Simulation summary

Crystal, Space group, Functional, Result
Ca2PtSi2, P4/mbm, r²SCAN, formation energy from the elements -0.81 eV per atom
C10H9N3O4, P-1, r2SCAN+rVV10, electron density-of-states effective mass 6.7 m_e; CB effective density of states at 300 K 4.3e+20 cm⁻³; gap to the next-higher conduction band 0.02 eV; valence-band hole effective mass 9.6 m_e; hole density-of-states effective mass 12 m_e; valence-band effective DOS at 300 K 1e+21 cm⁻³
NaMgPSO3·9H2O, P21, r2SCAN+rVV10 shifted to the HSE06 gap, long-wavelength refractive index 1.54; high-frequency relative permittivity 2.37; optical constant n at 589 nm 1.55; zero-frequency electronic birefringence Δn(0) 0.030; birefringence at 589 nm 0.032; Abbe number 55
Sr4CdTl3, I4/mmm, r²SCAN, unscreened plasma frequency 4.36 eV; r.m.s. Fermi speed 6.41 ×10⁵ m/s; product of electrical resistivity ρ and carrier mean free path λ 18.0 ×10⁻¹⁶ Ω m²; minimum unscreened plasma frequency 4.21 eV; plasma frequency along the direction where it is highest 4.64 eV; resistivity scaling figure of merit ρλ for the best axis 17.0 ×10⁻¹⁶ Ω m²
Ni3In2Sn, P6/mmm, r²SCAN, bare intraband plasma frequency ħω_p 5.13 eV; lowest of the three principal unscreened plasma energies 3.72 eV; energy of the lowest plasmon mode 12.62 eV; localized surface plasmon resonance quality factor −ε1/ε2 at 633 nm 0.50; solar-weighted absorptance of an optically thick sample 38 %; fraction of daylight transmitted by a 10-nm-thick film 39 %
Sc4Ag3Al, P4/mmm, r²SCAN, compression modulus 87 GPa
Bi2AuPuO8, P-1, r2SCAN+U, distance between the nearest plutonium and oxygen atoms 1.84 angstrom; distance between the nearest gold and oxygen atoms 2.00 angstrom; distance between the nearest bismuth and oxygen atoms 2.17 angstrom
FeNiRhPd, Pmmm, r²SCAN, C44 115 GPa; C55 133 GPa; C66 151 GPa
ordered Rb0.5Li0.5BiMo2O8, C2/c, r²SCAN, electron mass parallel to the a-axis 0.96 m_e; electron m* (∥ b) 7.7 m_e
Na2CdPdCl6, P1, r2SCAN+rVV10, distance between the nearest palladium and chlorine atoms 2.32 angstrom; distance between the nearest cadmium and chlorine atoms 2.44 angstrom; distance between the nearest sodium and chlorine atoms 2.67 angstrom
C9H14O3, P-1, r2SCAN+rVV10, distance between the nearest hydrogen and oxygen atoms 0.98 angstrom; distance between the nearest carbon and hydrogen atoms 1.08 angstrom; distance between the nearest carbon and oxygen atoms 1.37 angstrom
Mg2NiAl3, P63/mmc, r²SCAN, unscreened plasma frequency 5.18 eV; r.m.s. Fermi speed 7.64 ×10⁵ m/s; product of electrical resistivity ρ and carrier mean free path λ 14.9 ×10⁻¹⁶ Ω m²; minimum unscreened plasma frequency 4.43 eV; plasma frequency along the direction where it is highest 5.51 eV; resistivity scaling figure of merit ρλ for the best axis 13.8 ×10⁻¹⁶ Ω m²